Task: estimate the SevenNet-l3i5 (machine-learned potential) result for the P_C defect in Y6In2C [#225] (1 in 4).
Answer: ΔE_sub -0.77 eV